Computed values

PBE run on orthorhombic Mo5N8Nb3 (Pmm2), neutral Mo vacancy (site 4 of 4), 32-atom cell, from the pure elements finished: formation energy = 1.96 eV
r²SCAN run on orthorhombic MgO4SiZn (Imma), neutral Si vacancy, 28-atom cell, from the pure elements finished: formation energy = 12.48 eV
SevenNet-0 (machine-learned potential) run on trigonal NbS3SeW (P3m1), neutral W vacancy, 24-atom cell, from the pure elements (remark: doubtful: it includes the strain energy of another functional's geometry) finished: formation energy = 3.65 eV
PBE run on MnAu2Al (Fm-3m), neutral Mn vacancy, 32-atom cell, from the pure elements finished: formation energy = 0.19 eV
r²SCAN run on cubic CTi, neutral native C interstitial, 32-atom cell, Ti-rich (remark: doubtful: it includes the strain energy of another functional's geometry) finished: formation energy = 5.73 eV
LDA run on Al3As2Sb (P3m1), neutral Al interstitial, 48-atom cell, from the pure elements (remark: doubtful: it includes the strain energy of another functional's geometry) finished: formation energy = 2.10 eV
r2SCAN+rVV10 run on rhombohedral C2Si3 (R-3m), neutral C-on-Si antisite (next to 1 C), 40-atom cell, Si-rich (remark: doubtful: it includes the strain energy of another functional's geometry) finished: formation energy = -0.37 eV
MACE-MPA-0+D3(BJ) (machine-learned potential) run on orthorhombic AlAs3GaIn (Imm2), neutral Li interstitial defect, 30-atom cell, from the pure elements finished: formation energy = -0.53 eV
r²SCAN run on orthorhombic ordered InP0.25Sb0.75 (Pmm2), neutral In-on-P antisite, 32-atom cell, from the pure elements (remark: doubtful: it includes the strain energy of another functional's geometry) finished: formation energy = 1.35 eV
LDA run on hexagonal ordered GaTe0.5Se0.5 (P-6m2), neutral Se-on-Te antisite, 32-atom cell, from the pure elements (remark: doubtful: it includes the strain energy of another functional's geometry) finished: formation energy = -0.50 eV
PBE run on triclinic Si (P-1), neutral vacancy (site 4 of 4), 32-atom cell, from the pure elements (remark: doubtful: it includes the strain energy of another functional's geometry) finished: formation energy = 2.50 eV
SevenNet-l3i5 (machine-learned potential) run on orthorhombic HfSb2SrTe2 (Pmm2), neutral native Hf interstitial, under -0.75% of biaxial strain in the (100) plane (on the ordered crystal's own axes), 24-atom cell, from the pure elements finished: formation energy = 0.05 eV
r2SCAN+D3(BJ) run on trigonal S4Se2Sn2Ti (P3m1), neutral native Ti interstitial, 36-atom cell, from the pure elements finished: formation energy = -1.88 eV
PBE run on 1T-PdTe2, neutral O interstitial defect, 27-atom cell, Pd-rich (remark: doubtful: it includes the strain energy of another functional's geometry) finished: formation energy = 0.82 eV
LDA run on triclinic ordered WS0.5Se1.5 (P-1), neutral Se vacancy (site 3 of 3), 24-atom cell, from the pure elements (remark: doubtful: it includes the strain energy of another functional's geometry) finished: formation energy = 3.23 eV
PBEsol run on β-N4Si3 (P63/m), neutral H interstitial defect, 28-atom cell, Si-rich finished: formation energy = 3.52 eV
SevenNet-0+D3(BJ) (machine-learned potential) run on tetragonal BCa3N3 (P4/mmm), neutral Ca vacancy (6-fold site), 28-atom cell, from the pure elements finished: formation energy = 5.59 eV
LDA run on monoclinic Al2GaN3 (Cm), neutral N vacancy (site 6 of 6), 24-atom cell, from the pure elements (remark: doubtful: it includes the strain energy of another functional's geometry) finished: formation energy = 6.20 eV
PET-OMAD-S (machine-learned potential) run on tetragonal C2Hf3N2Ti (P4mm), neutral N vacancy (next to 2 Hf and 4 Ti), 32-atom cell, from the pure elements finished: formation energy = 3.16 eV
PBEsol run on triclinic As2GaIn5P4 (P1), neutral native P interstitial, 24-atom cell, from the pure elements finished: formation energy = 2.56 eV
MACE-MPA-0 (machine-learned potential) run on monoclinic Ga5InN6 (Cm), neutral Ga vacancy (site 5 of 5), 36-atom cell, from the pure elements finished: formation energy = 5.99 eV
PBEsol run on tetragonal IrO4W (I41md), neutral W vacancy, 24-atom cell, from the pure elements (remark: doubtful: it includes the strain energy of another functional's geometry) finished: formation energy = 3.35 eV
PBEsol run on trigonal OsPTi (P31m), neutral He interstitial defect, 27-atom cell, from the pure elements finished: formation energy = 3.16 eV
PBEsol run on tetragonal AuIn4 (I4/mmm), neutral In vacancy (12-fold site), 25-atom cell, In-rich (remark: doubtful) finished: formation energy = 0.31 eV